| compound | symmetry | functional | log moment slope with log volume | hydrostatic bulk modulus [GPa] |
|---|---|---|---|---|
| Sn3Sc2Y3 | P6_3/mcm | r²SCAN | 3.24 | 69.7 |